{"compound": "t-ZrO2 (112) slab in vacuum (P42/nmc, 3 cation layers)", "system": "clean slab with symmetry constraints, indexed to a 3.6 × 3.6 × 5.2 Å bulk cell", "method": "r²SCAN+rVV10", "remark": "not checked against measurements; keeps its phase only while its symmetry is held", "interlayer separation Δz between cation planes 1 and 2 (plane 1 at the surface, two-face average) [Å]": 1.703}
{"compound": "free-standing (-101) slab of monoclinic (P21/c) Hf0.5Zr0.5O2 with 8 cation layers", "system": "hafnium planes alternating with zirconium planes, each surface carrying 3 NH in place of 3 O per 35 Å² cell", "method": "r²SCAN+rVV10", "remark": "not checked against measurements", "interlayer separation Δz between cation planes 1 and 2 (plane 1 at the surface, two-face average) [Å]": 1.569, "interlayer separation Δz between cation planes 2 and 3 (plane 1 at the surface, two-face average) [Å]": 2.015, "interlayer separation Δz between cation planes 3 and 4 (plane 1 at the surface, two-face average) [Å]": 2.009, "interlayer separation Δz between cation planes 4 and 5 (plane 1 at the surface, two-face average) [Å]": 1.990}
{"compound": "a free-standing (101) film of 8 cation layers cut from polar orthorhombic (Pca21) HfO2", "system": "polar axis c, with 1 × (O replaced by N on the positive face and O replaced by F on the negative face) per 36 Å² cell", "method": "r²SCAN+rVV10", "remark": "not checked against measurements", "interlayer separation Δz between cation planes 1 and 2 (plane 1 at the positive polar surface) [Å]": 1.686, "interlayer separation Δz between cation planes 2 and 3 (plane 1 at the positive polar surface) [Å]": 1.811, "interlayer separation Δz between cation planes 3 and 4 (plane 1 at the positive polar surface) [Å]": 1.840, "interlayer separation Δz between cation planes 4 and 5 (plane 1 at the positive polar surface) [Å]": 1.820, "interlayer separation Δz between cation planes 5 and 6 (plane 1 at the positive polar surface) [Å]": 1.782, "interlayer separation Δz between cation planes 6 and 7 (plane 1 at the positive polar surface) [Å]": 1.918}